| crystal | system | theory | remark | result |
|---|---|---|---|---|
| amorphous Ga-Zn oxide (Ga:Zn = 1:5) | Zn atom (bonded to 3 O; to 4 O without the defect; 2.26 Å from the defect) at interstitial H (charge -1; as a hydroxyl; nearest metals Zn at 2.3 Å, Zn at 2.4 Å, Zn at 2.6 Å, Ga at 2.6 Å and Zn at 2.6 Å) | LAK on r²SCAN geometries | such values missed their lab check; a learned potential made the glass; metals trap two of the electrons, and in HSE06 such forms are almost never as stable as charge +1; includes a lasting rearrangement of the glass | ⁶⁷Zn NQCC (C_Q) 18.2 MHz |
| amorphous Ga-Zn oxide (Ga:Zn = 2:1) | Zn atom (bonded to 4 O at 1.92 to 2.05 Å), defect-free, quenched sample 8 | LAK on r²SCAN geometries | such values missed their lab check; a learned potential made the glass | ⁶⁷Zn NQCC (C_Q) 24.6 MHz |
| a-GaZnO (Ga:Zn = 1:2) | Zn atom (bonded to 3 O and 1 H; to 4 O without the defect; 1.67 Å from the defect) at interstitial H (charge -1; as H on metal; nearest metals Zn at 1.6 Å, Zn at 1.7 Å, Ga at 2.7 Å, Zn at 3.0 Å and Ga at 3.5 Å) | LAK on r²SCAN geometries | such values missed their lab check; a learned potential made the glass; usually not the lowest form at this charge; includes a lasting rearrangement of the glass | ⁶⁷Zn NQCC (C_Q) 17.2 MHz |
| amorphous phase of In-Ga-Zn-O with 1:4:1 cation stoichiometry | Zn atom (bonded to 4 O at 1.91 to 1.98 Å), quenched sample no. 7, free of defects | r²SCAN with semicore states | such values missed their lab check; a learned potential made the glass | ⁶⁷Zn NQCC (C_Q) 17.9 MHz |
| low-density a-InGaZnO4 model with ρ = 5.24 g·cm⁻³ | Zn atom (bonded to 4 O; 3.28 Å from the defect) at interstitial H (charge +1; as a hydroxyl; nearest metals Ga at 2.4 Å, Ga at 2.6 Å, In at 2.8 Å, In at 3.1 Å and Zn at 3.3 Å) | HSE06 on r²SCAN geometries | such values missed their lab check; a learned potential made the glass; includes a lasting rearrangement of the glass; the sign means little, as η is near 1 | ⁶⁷Zn NQCC (C_Q) -38.4 MHz |
| a-InZnO (In:Zn = 1:1) | Zn atom (bonded to 4 O; 2.94 Å from the defect) at an O vacancy (charge +2; the missing O was bonded to 2 In and 2 Zn; nearest metals Zn at 2.4 Å, In at 2.5 Å, Zn at 2.7 Å, In at 2.8 Å and Zn at 2.9 Å) | HSE06 on r²SCAN geometries | such values missed their lab check; a learned potential made the glass; the sign means little, as η is near 1 | ⁶⁷Zn NQCC (C_Q) -23.0 MHz |
| amorphous phase of In-Ga-Zn-O with 1:1:4 cation stoichiometry | Zn atom (bonded to 4 O; 2.86 Å from the defect) at an O vacancy with one H 4.2 Å away (charge -1; as H on metal; the missing O was bonded to 4 Zn; the metals nearest to the vacant site are Zn at 1.5 Å, Zn at 1.7 Å, In at 2.1 Å, Zn at 2.7 Å and Zn at 3.3 Å) | LAK on r²SCAN geometries | such values missed their lab check; a learned potential made the glass; it may ionize in a larger cell; metals trap two of the electrons, and in HSE06 such forms are almost never as stable as charge +1; the sign means little, as η is near 1 | ⁶⁷Zn NQCC (C_Q) 24.3 MHz |
| amorphous In-Ga-Zn oxide (In:Ga:Zn = 4:1:1) | Zn atom (bonded to 4 O; 3.85 Å from the defect) at an O vacancy holding one H (charge +1; as H on metal; the missing O was bonded to 3 In and 1 Zn; nearest metals In at 2.2 Å, In at 2.3 Å, Zn at 2.5 Å, In at 2.6 Å and Ga at 3.3 Å) | HSE06 on r²SCAN geometries | such values missed their lab check; a learned potential made the glass | ⁶⁷Zn NQCC (C_Q) -32.0 MHz |
| a-InZnO (In:Zn = 1:2) | Zn atom (bonded to 4 O at 1.95 to 2.03 Å) (the lower in coupling of 2 such), quenched sample no. 6, free of defects | LAK on r²SCAN geometries | such values missed their lab check; a learned potential made the glass; the sign means little, as η is near 1 | ⁶⁷Zn NQCC (C_Q) -15.0 MHz |
| amorphous phase of In-Ga-Zn-O with 2:1:2 cation stoichiometry | Zn atom (bonded to 4 O; 3.87 Å from the defect) at interstitial H (charge -1; as a hydroxyl; nearest metals Zn at 2.6 Å, Zn at 2.7 Å, In at 2.7 Å, Ga at 3.0 Å and Zn at 3.2 Å) | LAK on r²SCAN geometries | such values missed their lab check; a learned potential made the glass; it may ionize in a larger cell; metals trap two of the electrons, and in HSE06 such forms are almost never as stable as charge +1; includes a lasting rearrangement of the glass | ⁶⁷Zn NQCC (C_Q) -21.0 MHz |
| a-GaZnO (Ga:Zn = 1:1) | Zn atom (bonded to 4 O; 3.96 Å from the defect) at an O vacancy (charge 0; the missing O was bonded to 2 Ga and 2 Zn; nearest metals Ga at 1.2 Å, Ga at 1.6 Å, Zn at 2.4 Å, Zn at 2.4 Å and Zn at 3.4 Å) | DFT-r2SCAN | such values missed their lab check; a learned potential made the glass | ⁶⁷Zn NQCC (C_Q) 28.9 MHz; asymmetry η_Q of the quadrupole coupling tensor 0.69 |
| amorphous phase of In-Ga-Zn-O with 1:3:2 cation stoichiometry | Zn atom (bonded to 5 O; to 4 O without the defect; 3.35 Å from the defect) at an O vacancy holding two H (charge 0; as two H on metals; the missing O was bonded to 2 Ga and 2 Zn; nearest metals Zn at 1.9 Å, Ga at 2.0 Å, Ga at 2.1 Å, Zn at 2.4 Å and Zn at 3.4 Å) | HSE06 on r²SCAN geometries | such values missed their lab check; a learned potential made the glass | ⁶⁷Zn NQCC (C_Q) -24.6 MHz |
| amorphous In-Ga-Zn oxide (In:Ga:Zn = 1:2:1) | Zn atom (bonded to 4 O; 3.46 Å from the defect) at an O vacancy (charge +2; the missing O was bonded to 1 In, 2 Ga and 1 Zn; nearest metals In at 2.2 Å, Ga at 2.3 Å, Ga at 2.3 Å, Zn at 2.4 Å and Ga at 3.2 Å) | HSE06 on r²SCAN geometries | such values missed their lab check; a learned potential made the glass; includes a lasting rearrangement of the glass | ⁶⁷Zn NQCC (C_Q) 25.0 MHz |
| amorphous In-Ga-Zn oxide (In:Ga:Zn = 2:1:3) | Zn atom (bonded to 3 O and 1 H; to 4 O without the defect; 1.68 Å from the defect) at an O vacancy holding two H (charge 0; as two H on metals; the missing O was bonded to 1 Ga and 3 Zn; nearest metals Zn at 1.9 Å, Zn at 2.0 Å, Zn at 2.5 Å, Ga at 3.2 Å and Zn at 3.3 Å) | DFT-r2SCAN | such values missed their lab check; a learned potential made the glass | ⁶⁷Zn NQCC (C_Q) 11.8 MHz; asymmetry η_Q of the quadrupole coupling tensor 0.14 |
| a-InZnO (In:Zn = 1:3) | Zn atom (neighbours O at 1.92, 2.02 and 2.03 Å; H at 1.64 Å; nearest metal Zn at 2.74 Å; 1.64 Å from the defect) at interstitial H (charge -1; as H on metal; nearest metals Zn at 1.6 Å, Zn at 1.7 Å, Zn at 2.7 Å, In at 2.9 Å and Zn at 3.2 Å) | DFT-r2SCAN | such values missed their lab check; a learned potential made the glass; usually not the lowest form at this charge; includes a lasting rearrangement of the glass | ⁶⁷Zn NQCC (C_Q) 22.8 MHz; asymmetry η_Q of the quadrupole coupling tensor 0.61 |
| amorphous phase of In-Ga-Zn-O with 2:1:1 cation stoichiometry | Zn atom (bonded to 4 O; 2.17 Å from the defect) at an O vacancy with one H 2.6 Å away (charge -1; as H on metal; the missing O was bonded to 1 In, 1 Ga and 2 Zn; the metals nearest to the vacant site are Ga at 1.6 Å, In at 1.7 Å, Zn at 2.2 Å, Zn at 2.3 Å and Zn at 3.6 Å) | DFT-r2SCAN | such values missed their lab check; a learned potential made the glass; metals trap two of the electrons, and in HSE06 such forms are almost never as stable as charge +1; the sign means little, as η is near 1 | ⁶⁷Zn NQCC (C_Q) -29.2 MHz; asymmetry η_Q of the quadrupole coupling tensor 0.97 |